Al<sub>6</sub>Ag<sub>3</sub>TaTi<sub>2</sub> [I4mm], neutral Ti-on-Ta antisite (Ti<sub>Ta</sub>), relative to the pure elements, supercell of 48 atoms
functional: HSE06
remark: doubtful: it includes the strain energy of another functional's geometry
formation energy: -0.19 eV

Zn<sub>3</sub>Cd<sub>4</sub>S<sub>5</sub>Te<sub>2</sub> [R3m], neutral Cu interstitial (Cu<sub>i</sub>), relative to the pure elements, supercell of 42 atoms
functional: HSE06
remark: doubtful: it includes the strain energy of another functional's geometry
formation energy: 1.80 eV

Nb<sub>2</sub>Hf<sub>4</sub>C<sub>3</sub>N<sub>3</sub> [P2/m], neutral C self-interstitial (C<sub>i</sub>), relative to the pure elements, supercell of 24 atoms
functional: optB86b-vdW
remark: doubtful: it includes the strain energy of another functional's geometry
formation energy: 5.23 eV

Cu<sub>6</sub>ScSi<sub>2</sub> [P4/mmm], neutral Si vacancy (V<sub>Si</sub>), relative to the pure elements, supercell of 36 atoms
functional: HSE06
remark: doubtful: it includes the strain energy of another functional's geometry
formation energy: 1.34 eV